Simulation summary

r2SCAN run on L12 TiPt3 (space group Pm-3m) finished: bulk modulus B = 259 GPa
r2SCAN run on pyrochlore bismuth zirconate finished: bulk modulus B = 166 GPa
r2SCAN run on Mg3RuO5 (space group C2/m) finished: highest magnetic moment on any atom = 1.14 Bohr magnetons, spontaneous magnetization = 0.00 T, energy of the lowest non-ferromagnetic order relative to the ferromagnetic state = -5 meV per magnetic atom
r²SCAN+U run on NaYVO4 (space group P-421m) finished: computed energy band gap = 1.40 eV